{"compound": "reduced-density amorphous SiO2", "system": "one Xe atom, passing through a ring of 9 Si and 9 O at one periodic cell's bottleneck, centred 2.56 Å from the nearest atom of the undisturbed structure, closest contact 2.98 Å between Xe of the gas and O of the glass", "method": "r2SCAN on r2SCAN+rVV10 geometries", "remark": "not checked against measurements; the glass is a bond-switching model", "activation energy of permeability (peak of the lowest-barrier path across the glass, gas-phase reference) [eV]": 0.74, "percolation barrier for diffusion through the glass, measured from the deepest site [eV]": 0.84}
{"compound": "P21/c ZrO2 with 6.25% of the cations replaced by Ba, charge-balanced by O vacancies at 3.12% site concentration", "system": "+2% biaxial strain relative to the polar phase's (111) plane, lowest-energy orientation for this phase, one Zr30Ba2O62 SQS cell", "method": "DFT (r2SCAN)", "remark": "not checked against measurements", "average clamped static dielectric constant": 21.9, "static ε^S33 in the film frame, long axis at ~55° and twofold axis at ~55° to the film normal, normal within the obtuse monoclinic angle": 23.1, "direction-averaged optical permittivity": 4.92, "minimum principal static dielectric constant (clamped, constant strain)": 18.4, "intermediate principal static dielectric constant at constant strain": 23.4, "largest principal static dielectric constant at fixed strain": 24.0}